Computed values

* Ba2In2O5 [Ima2]: vdW-DF2 (remark: doubtful: it includes the strain energy of another functional's geometry) heat of formation -2.28 eV atom⁻¹
* AgNbSe3 [Cmcm]: r2SCAN meta-GGA (remark: without LO-TO splitting) ω$_{max}$(Γ) 268 1/cm
* YHfZn4 [P4/mmm]: r2SCAN meta-GGA crystal density 8.288 g/cm^3, nearest-neighbor distance averaged over all atoms 2.756 Å, unit cell dimension a 3.091 Å, lattice parameter c 11.09 Å, average Zn-site bond length (first coordination sphere) 2.857 Å
* tetragonal Hf$_3$Ag [P4/mmm, tetragonal]: HSE12s elastic tensor component C$_{33}$ 153.2 GPa, elastic tensor component C$_{44}$ 69.37 GPa, Poisson's ratio (Hill) 0.274, polycrystalline longitudinal sound velocity 3.824 km s⁻¹, speed of sound (shear waves, polycrystal) 2.135 km s⁻¹, θ$_D$^el 254.8 K